Computed values

## Sr2Mg12Ag7 (space group P-6)
r²SCAN results
mean Bader charge (Sr): 1.36 e
mean Bader charge (Mg): 1.35 e
mean Bader charge (Ag): -2.70 e